Simulation summary

formula, system, method, remark, lower limit of log10 of the uptake rate on TiN(100) over that on SiO2 (150 °C), lower limit of log10 of the uptake rate on TiN(100) over that on SiO2 (250 °C), upper limit of log10 of the uptake rate on TiN(100) over that on SiO2 (150 °C), upper limit of log10 of the uptake rate on TiN(100) over that on SiO2 (250 °C)
"bare TiN(100) vs. a-SiO2, σ(OH) = 4.1 nm⁻²", "initial uptake of bis(cyclopentadienyl)ruthenium after the inhibitor (dimethylamino)trimethylsilane (100 Pa; a full layer wherever it stays), precursor gas at 10 Pa", transition-state theory on rev-vdW-DF2//r2SCAN+rVV10 (no better than guessing on published processes), "this method missed its lab check on sticking probabilities; first steps on ideal surfaces, not a film's selectivity; one patch of a glass that a learned potential made; the limits are for a further step that takes 1 s or no time; the slab has a lower form; this approach missed its lab check on selectivity; uptake on SiO2 may be too high; uptake on TiN(100) may be too high", 34.0, 27.7, 39.1, 31.8